Computed values

r²SCAN+rVV10 predicts that 2,2,6,6-tetramethyl-3,5-heptanedione (enol) adsorbed on α-cristobalite SiO2(101) with 4.9 single silanols per nm² (not dissociated, surface concentration 0.61E14 cm-2) has a net Bader charge of the adsorbate of 0.06 e and a vacuum-level change caused by the adsorbate of -0.69 eV.